Calculations on tetragonal LaC2(110) surface (film 11.2 angstroms in thickness) with PET-OMAD-S (machine-learned potential) yield a surface energy γ of 0.34 J/m2.